Calculated properties

formula  system  functional  remark  result
a-InGaO (In:Ga = 1:1)  In atom (bonded to 6 O at 2.10 to 2.37 Å), quenched structure 6, no defects  HSE06 on r2SCAN geometries  such values missed their lab check, which had only other elements; a learned potential made the glass  ¹¹⁵In NMR quadrupolar coupling parameter C_Q -201 MHz
adsorbate-free Ru (0001) facet  C atom (bonded to 3 H and C, and to Ru of the surface) of intact adsorbed W(NtBu)2(NMe2)2, 0.63 nm⁻² coverage  r2SCAN ΔSCF on r2SCAN+rVV10 geometries  not checked against measurements; partly dissociated, with a bond stretched by over 18%; at best metastable, as a reacted form is lower  core-level C 1s binding-energy shift (relative to C bonded to 3 H and C in gaseous W(NtBu)2(NMe2)2, after adding the adsorbate-free surface's work function) -0.46 eV; initial-state part of the C 1s shift (relative to C bonded to 3 H and C in gaseous W(NtBu)2(NMe2)2, after adding the adsorbate-free surface's work function) 2.07 eV; final-state (screening) part of the C 1s shift (relative to C bonded to 3 H and C in gaseous W(NtBu)2(NMe2)2, after adding the adsorbate-free surface's work function) -2.53 eV
amorphous SiO2 with 4.1 OH per nm²  etch step (*O)3SiF + HF(g) + NH3(g) → (*O)2SiF2 + *OH + NH3(g) (HF breaking the Si-O back bond, with NH3 as the proton's relay), at a site where one Si atom starts bonded to F at 1.59, O at 1.60, O at 1.63, O at 1.63 Å, 1.45 nm² cell  rev-vdW-DF2//r2SCAN+rVV10  r2SCAN+rVV10 missed its lab check on barriers; one patch of a glass that a learned potential made; one site of one small amorphous model; the reference surface relaxed to a lower form; the surface is metastable, as it has a lower form  forward activation barrier starting from the adsorbed reactant 0.62 eV; TS energy relative to separated reactants -1.06 eV; reverse barrier from the adsorbed products 0.58 eV
Al0.75Sc0.25N in the zinc blende structure with As on 8.33% of anion sites  0 GPa, Al36Sc12N44As4 quasirandom supercell, single configuration  DFT-LDA  not checked against measurements  a-axis lattice constant 4.543 Å